DFT results

RPBE run on Si adatom on the C49-type TiSi2(110) surface terminated by Si atoms, top atoms shifted to the lowest form found in the cut's own cell (remark: not checked against measurements; its lowest form is Si vacancy plus 2 × Si adatom; may depend on the cell's size; uses lower magnetic states in which it wasn't relaxed; this form of the face wouldn't be stable in equilibrium) finished: effective formation energy (against the bulk, stoichiometric crystal at 300 °C) = -0.03 eV